Simulation summary

DFT (PBEsol) run on Ta-doped Σ19 (116)[1-10] symmetric tilt grain boundary of bcc Mo, areal solute density 1.63 atoms/nm² (remark: the same calculation in r2SCAN missed its lab check) finished: energy change on moving the solute from its most stable bulk Mo site to the most stable segregation site (negative if bound) = -0.25 eV